Simulation summary

Formula  Symmetry  Case  Functional  Remark  Result  experiment
SnGeSi6O16  C2  (010) biaxial strain, ε = -1%  PET-OMat-S (machine-learned potential)  -  volume 15.7 Å³/atom  -
Ge3Sb2S3Te3  Cm  (100) biaxial strain, ε = +1.5%  SevenNet-l3i5 (machine-learned potential)  -  energy relative to the unstrained cell 1.998 meV/atom; mean in-plane stress, positive in tension 0.726 GPa  -
half-Heusler SnNiTi  F-43m  (001) biaxial strain, ε = +1.5%  DFT-PBE  -  energy relative to the unstrained cell 5.437 meV/atom; mean in-plane stress, positive in tension 3.434 GPa  -
RuPt2Ni  P4/mmm  -1.2% uniaxial strain along [110]  DFT-PBEsol  -  lowest optical phonon at the zone centre (negative if imaginary) 114.1 cm⁻¹  -
AlIn2ScN4  Fmmm  -  r²SCAN+D3(BJ)-ATM  -  energy relative to the Pmmm order -31.46 meV/atom  -
cubic NbSrO3  -  -  DFT-PBE  -  density 5.661 g/cm³; mean distance to the nearest neighbour 2.199 Å; lattice constant a 4.062 Å; mean distance from the Nb site to its 6 nearest neighbours 2.031 Å  a = 4.023 Å (cubic perovskite)
NiPdSi2  P4mm  at 4.5 GPa  optB88-vdW  -  density of states within about 0.2 eV of the Fermi level 0.274 states/eV per atom; mean Fermi velocity 6.536 10⁵ m/s  -
YGaN2  P4/mmm  -  PET-MAD-S 1.6 (machine-learned potential)  without LO-TO splitting  highest zone-center phonon 559 cm-1  -
GaIn4P2As3  Imm2  (100) biaxial strain, ε = +1%  DFT-PBE  -  energy relative to the unstrained cell 1.828 meV/atom; mean in-plane stress, positive in tension 1.100 GPa  -
PbHfSb2S2  P4mm  -  PET-MAD-S 1.6 (machine-learned potential)  without LO-TO splitting  highest zone-center phonon 279 cm-1  -
rock-salt LaTe  Fm-3m  -  MS2  -  density of states within about 0.2 eV of the Fermi level 0.641 states/eV per atom; mean Fermi velocity 7.062 10⁵ m/s  -
Ag2KPS4  I-42m  (100) plane strained biaxially by +3%, remaining dimensions unchanged  DFT-PBEsol  -  mean distance to the nearest neighbour 2.328 Å; shortest distance from Ag to its first shell of neighbours 2.537 Å; longest distance from Ag to its first shell of neighbours 2.662 Å  -
Ga3InSe4  P3m1  -  PBE+D3(BJ)  -  electron effective mass 0.09 m_e  -
Ge7Si5  P3m1  -3% biaxial strain in the (10-10) plane  Tersoff (force field)  -  energy relative to the unstrained cell 23.34 meV/atom; mean in-plane stress, positive in tension -6.011 GPa  -
rock-salt HfC  -  -  rev-vdW-DF2  -  density of states within about 0.2 eV of the Fermi level 0.136 states/eV per atom  -
CoNiAl2  Pmn21  -  DFT-PBE  doubtful: it includes the strain energy of another functional's geometry  formation energy -0.45 eV/atom  -
MnMgTe2  Cm  -  DFT-PBEsol  -  magnetic moment 0.00 μB/atom  -
Nd2Eu3Sb3  P63/mcm  -  PBE+U  -  lattice constant a 9.440 Å; lattice constant c 6.889 Å  -
TiSnSr2O6  P4mm  -  DFT-PBE  -  lowest optical phonon at the zone centre (negative if imaginary) -104.9 cm⁻¹; mean electronic relative permittivity 4.731; long-wavelength refractive index (mean over directions) 2.175; birefringence (extraordinary less ordinary index) -0.049  -
SnS  -  two-dimensional (2D) nanosheet, biaxial in-plane strain ε = +3%  PET-OMat-S (machine-learned potential)  -  lowest optical phonon at the zone centre (negative if imaginary) 54.18 cm⁻¹  -
VTa2Si6  C222  -  DFT-PBE  -  lattice constant a 4.717 Å; lattice constant b 8.276 Å; lattice constant c 6.531 Å; density 7.573 g/cm³; mean distance to the nearest neighbour 2.537 Å  -
Ir2Co  P-3m1  -  DFT-PBEsol  -  density of states within about 0.2 eV of the Fermi level 1.057 states/eV per atom; mean Fermi velocity 4.629 10⁵ m/s; spin polarisation near the Fermi level -17.67 %; largest spin moment on one atom 1.561 μB  -
Ge4S7Se  P3m1  (0001) biaxial strain, ε = +1%  PBE+D3  -  volume 20.6 Å³/atom  -
InAuMn2  P4/mmm  (110) biaxial strain, ε = -2%  DFT-PBE  -  density of states within about 0.4 eV of the Fermi level 0.590 states/eV per atom; largest spin moment on one atom 3.598 μB; energy relative to the unstrained cell 8.977 meV/atom; mean in-plane stress, positive in tension -4.316 GPa  -
Zn2HgCdS4  Cm  -  AM05  -  formation energy -0.56 eV/atom  -
In2NAs  R3m  -  DFT (LDA)  -  density of states within about 0.2 eV of the Fermi level 0.202 states/eV per atom  -
AlMoTi2C2  P63mc  -  DFT-PBE  -  lattice constant a 3.051 Å; lattice constant c 18.54 Å; density 5.390 g/cm³; mean distance to the nearest neighbour 2.220 Å; shortest distance from Al to its first shell of neighbours 2.807 Å; longest distance from Al to its first shell of neighbours 3.051 Å  -
Cd6S5Se  P3m1  -  Stillinger-Weber (force field)  -  volume 25.3 Å³/atom  -
Ba2SnTiO6  P4/mmm  +3% shear strain between [100] and [001]  DFT-PBE  -  electron effective mass 0.38 m_e  -
EuAg2Ga  Pnma  -  PBE+U  -  lattice constant a 8.111 Å; lattice constant b 7.486 Å; lattice constant c 6.022 Å  -
Ru3NbTaTi  Amm2  (010) biaxial strain, ε = -2.4%  DFT-PBEsol  -  density of states within about 0.2 eV of the Fermi level 0.812 states/eV per atom; energy relative to the unstrained cell 21.78 meV/atom; mean in-plane stress, positive in tension -9.434 GPa  -
ZrSiC2  P3m1  -  DFT-PBEsol  doubtful  hole mass (harmonic mean over directions) 0.350 m_e  -